[PBE] Ge3Si5C4 (Pm), +1.6% biaxial strain in the (100) plane, other dimensions held (remark: doubtful): elastic strain energy = 5.154 meV per atom
[PBEsol] In2GaP3 (I-4m2), -3% biaxial strain in the (001) plane: volume = 22.8 Å³ per atom
[AM05] hafnium titanate (HfTiO4) (Pmc2_1, #26), (100) biaxial strain, ε = -0.75%: direction-averaged hole mass mh (harmonic mean) = 3.836 m_e
[PET-OMAD-S (machine-learned potential)] rock-salt cesium chloride, (001) biaxial strain, ε = -2%: elastic strain energy = 4.223 meV per atom, ⟨σ∥⟩ (tension positive) = -0.879 GPa